Simulation summary

- layer of (100)-oriented o-Hf0.5Zr0.5O2 with an amorphous SiO2 underlayer, O atom (bonded to 2 Si at 1.69 to 1.74 Å, 1 Hf at 2.58 Å and 1 Zr at 2.61 Å; 3.3 Å from the defect's centre; 0.3 Å into the amorphous SiO2 from the interface) at an O vacancy with added Cl (charge +3; 0.5 Å into the amorphous SiO2 from the interface) in a stack: HSE06 ΔSCF (remark: atoms' shifts narrowly missed their lab check; one small model of the interface; the alloy is an ordered stand-in; includes this model's interface dipole) core-level O 1s binding-energy shift (relative to the mean line inside the orthorhombic Hf0.5Zr0.5O2 without the defect) 3.18 eV
- unsupported 4-cation-layer (001) slab cleaved from ferroelectric o-HfO2 (Pca21), c as the polar axis, 1×2 slab, 1 O²⁻ removed from the negative side and placed on the positive side in each 52 Å² cell: r2SCAN on r2SCAN+rVV10 geometries (remark: not checked against measurements) energy of the crystal that it was cut from relative to the bulk monoclinic (P21/c) phase 61.7 meV per cation
- (101) surface of α-cristobalite SiO2 with a single-silanol density of 4.9 nm⁻², O atom (in C3NiO3; bonded to C; one of 3 alike) of the adsorbed product of the step Ni(CO)4 → Ni(CO)3* + CO, adsorbed at an areal density of 0.61/nm²: r2SCAN ΔSCF on r2SCAN+rVV10 geometries (remark: not checked against measurements; the product may have lower forms) core-level O 1s binding-energy shift (relative to O bonded to C in gaseous Ni(CO)4) -1.08 eV, initial-state part of the O 1s shift (relative to O bonded to C in gaseous Ni(CO)4) -0.34 eV, final-state (screening) part of the O 1s shift (relative to O bonded to C in gaseous Ni(CO)4) -0.74 eV
- homogeneous gas reaction in which IrH(PF3)3 oxidatively adds CH3OH to afford IrH2(CH3O)(PF3)3: ωB97M-V//ωB97X-D3(BJ) (remark: this method missed its lab check on transition metals' reaction enthalpies; a species has a lower, rearranged form; strong spin-orbit coupling is left out; a species is a high-lying triplet, not what would really form) reaction enthalpy at 298 K 261.9 kJ/mol, Gibbs energy of reaction at 100 °C and 1 bar 316.5 kJ/mol, Gibbs energy of reaction at 200 °C and 1 bar 332.0 kJ/mol, Gibbs energy of reaction at 300 °C and 1 bar 347.3 kJ/mol, Gibbs energy of reaction at 400 °C and 1 bar 362.4 kJ/mol
- Ag monomer at an A step (square microfacet) on Au(111): RPBE (remark: the same calculation in r2SCAN+rVV10 missed its lab check on metal adatoms) adsorption energy at the step's foot, from the free atom (negative if bound) -2.026 eV
- a-In-Zn-O (cation ratio In:Zn = 1:3), Zn atom (bonded to 4 O; 3.17 Å from the defect) at an O vacancy holding one H (charge +1; as H on metal; the missing O was bonded to 1 In and 3 Zn; nearest metals Zn at 1.7 Å, Zn at 2.2 Å, In at 2.2 Å, Zn at 2.5 Å and Zn at 3.2 Å): HSE06 on r2SCAN geometries (remark: such values missed their lab check; a learned potential made the glass) quadrupole coupling C_Q of ⁶⁷Zn 30.2 MHz
- rutile TiO2 (P4_2/mnm, No. 136), F–F defect pair (F_O–F_O), charge 0, spin 1, about C2 symmetry, nucleus: Ti with 6 O at 1.91 to 2.00 Å, 3.56 Å from the atom with the most spin, mean of 2 alike: HSE06 (remark: hardly checked against measurements for such a metal; the orbital term is left out, and may be large) axial ⁴⁷Ti hyperfine coupling b (A∥ = a + 2b) -0.20 MHz
- amorphous In-Ga oxide (In:Ga = 1:5), In atom (neighbours O at 2.07, 2.11, 2.16, 2.18, 2.24 and 2.24 Å; nearest metal Ga at 2.88 Å; 3.06 Å from the defect) at interstitial H (charge +1; as a hydroxyl; nearest metals Ga at 2.4 Å, Ga at 2.6 Å, Ga at 2.9 Å, Ga at 2.9 Å and In at 3.1 Å): LAK ΔSCF on r2SCAN geometries (remark: not checked against measurements; a learned potential made the glass; includes a lasting rearrangement of the glass; without the cell's charged background, about 0.2 eV higher per unit of positive charge) core-level In 3d binding-energy shift (relative to its element's mean in the defect-free film) -0.33 eV
- w-AlN, Hf–N defect pair (Hf_Al–N_i), spin-1/2 center with charge +1 and roughly C1 symmetry: PBEsol on HSE06 geometries net spin on all the Al atoms 0.08 electrons, net spin on all the Hf atoms -0.01 electrons, net spin on all the N atoms 0.92 electrons
- Ti monomer at an A step (square microfacet) on Os(0001): PBEsol (remark: the same calculation in r2SCAN+rVV10 missed its lab check on metal adatoms) adsorption energy at the step's foot, from the free atom (negative if bound) -7.836 eV
- atomic neon (one atom) on freestanding 1L 1H-WSe2 with one vacancy in the top Se sublayer: r2SCAN+rVV10 (remark: bonds of the sheet break open; new bonds form within the sheet) zero-point correction to the energy relative to the free gas (at the transition state for passing through) 0.039 eV
- wurtzite GaN (P6_3mc, No. 186), Li–Mn defect pair (Li_Ga–Mn_Ga), charge +1, spin 1/2, about Cs symmetry, nucleus: Ga with 4 N at 1.92 to 2.00 Å, 3.17 Å from the atom with the most spin, mean of 2 alike: PBEsol on HSE06 geometries (remark: the ground state is unsure; may not be the lowest state of this charge; may be spin-contaminated) quadrupole coupling eQVzz/h of ⁶⁹Ga 23.7 MHz, net spin on the atom (in its Voronoi cell) 0.013 electrons
- one calcium atom on free-standing monolayer 1H-MoSe2 with a vacancy of one molybdenum and three of its selenium neighbours (cut from the upper face): rev-vdW-DF2 on r2SCAN+rVV10 geometries (remark: the same calculation in r2SCAN+rVV10 missed its lab check; the saddle is unconfirmed) energy relative to the free atom (at the transition state for passing through) -2.80 eV, energy relative to an adatom on the pristine sheet (at the transition state for passing through) -1.78 eV
- loss of one H atom from adsorbed HCOOH to the Ir(111) surface, leaving COOH* and H*, at a CO precoverage of 3.9 per nm², 1.03 nm² surface supercell: optB88-vdW//rev-vdW-DF2 (remark: the same calculation in rev-vdW-DF2 missed its lab check on clean surfaces' barriers) activation barrier from the adsorbed reactant 0.85 eV, reverse activation barrier from the separately adsorbed products 1.24 eV, energy of the transition state less that on the clean surface, both relative to the gas 0.20 eV
- otherwise H-terminated Ge(001)-(2×1), reaction SnH3* + H* → SnH2* + H2(g) (elimination from an adsorbed fragment; the group's H leaves with the other site's H) at the two atoms of one dimer (Ge-SnH3 and Ge-H), surface cell area 2.56 nm²: rev-vdW-DF2//r2SCAN+rVV10 (remark: not checked against measurements; the path's product lies well above the lowest) reaction energy (to the separated products) 1.17 eV, reaction energy (to the adsorbed products, before desorption) 1.13 eV, desorption energy of the gaseous product 0.04 eV
- cubic BAs, As-on-B antisite, spin state with total moment 1 μB for defect charge +1 and 0 μB for defect charge 0: HSE06 (remark: such energies were too low in their lab check) vertical emission energy if radiative (electron capture at charge +1) 0.48 eV, vertical photoionization energy (electron release from charge 0) 0.59 eV, vertical emission energy if radiative (hole capture at charge 0) 1.23 eV, vertical photoionization energy (hole release from charge +1) 1.35 eV
- a-InGaZnO (In:Ga:Zn = 3:2:1), In atom (bonded to 5 O; to 6 O without the defect; 2.86 Å from the defect) at interstitial H (charge -1; as a hydroxyl; nearest metals Zn at 2.4 Å, Ga at 2.4 Å, Ga at 2.5 Å, Ga at 2.7 Å and In at 2.9 Å): r2SCAN (remark: such values missed their lab check, which had only other elements; a learned potential made the glass; metals trap two of the electrons, and in HSE06 such forms are almost never as stable as charge +1; includes a lasting rearrangement of the glass) quadrupole coupling C_Q of ¹¹⁵In -302 MHz, field-gradient asymmetry η 0.59
- monoclinic ZrO2 (P2_1/c, No. 14), Ga–La defect pair (Ga_Zr–La_Zr), charge -1, spin 1/2, about C1 symmetry, nucleus: Zr with 7 O at 2.07 to 2.22 Å, 2.18 Å from the atom with the most spin: DD-PBE0 on HSE06 geometries (remark: this charge is never the stable one) quadrupole coupling eQVzz/h of ⁹¹Zr -19.9 MHz, net spin on the atom (in its Voronoi cell) -0.006 electrons
- gaseous Mo(SiH2ClO)Cl4: ωB97M-V//ωB97X-D3(BJ) ground-state spin multiplicity 2
- the reaction Rh(EtCp)(CO)2* → Rh(EtCp)(CO)* + CO* on Rh(111) precovered with 7.6 CO per nm², 1.57 nm² cell: RPBE//rev-vdW-DF2 activation barrier from the adsorbed reactant 0.07 eV, energy of the transition state less that on the clean surface, both relative to the gas 1.18 eV
- one Ga adatom on bare c-TaN(100) (distorted): rev-vdW-DF2 (remark: the same calculation in r2SCAN+rVV10 missed its lab check on barriers; a soft, vacancy-free slab, unlike the real crystal) hopping diffusion barrier in the easiest direction 0.323 eV, hopping diffusion barrier in the second easiest direction 0.396 eV
- 6-atom In cluster on bare β-Si3N4(0001), no reaction with the surface: PBEsol (remark: the same calculation in r2SCAN+rVV10 missed its lab check; the surface is metastable, as it has a lower form) energy of the heaped or upright form less the flat-lying form 1.09 eV
- missing oxygen atom near the interface of o-HfO2(100) on a-SiO2, 4.5 Å from interface 1 on the orthorhombic HfO2 side, site coordinated by 3 Hf: HSE06 (remark: one site in one model; this method missed its lab check) effective correlation energy U (charge 0) 1.28 eV, effective correlation energy U (charge -1) -0.32 eV
- 4H-SiC, B–Mg defect pair (B_C–Mg_Si), 4H polytype, charge -2, spin 1/2, on the quasi-cubic site of C and the quasi-cubic site of Si, about C3v symmetry, nucleus: C with 3 Si at 1.81 to 1.82 Å and 1 Mg at 2.07 Å, 3.43 Å from the atom with the most spin, mean of 3 alike: r2SCAN on HSE06 geometries (remark: in a test radical the isotropic part was over 25% off the all-electron value) isotropic ¹³C hyperfine coupling a 12.8 MHz, axial ¹³C hyperfine coupling b (A∥ = a + 2b) 2.68 MHz